crystal, space group, method, result
In₂STe₂, I4₁md, r2SCAN + spin-orbit coupling, spin-orbit-induced spin splitting in the valence band 0.00 meV; spin-splitting parameter α of the valence band 0.07 eV Å; magnitude of the conduction-band spin splitting 18 meV; conduction band spin splitting parameter αc 0.53 eV Å
Ba₅Pt₃Sr, P2/m, r²SCAN, shortest Sr–Pt distance 3.07 Å; shortest Ba–Pt distance 3.12 Å
BaGa₂Si₂Sr, P6₃/mmc, r²SCAN, enthalpy of formation -0.6 eV per atom
AuGeN₂Ti₄, P6̄m2, r²SCAN, calculated Eg^SOC 0.00 eV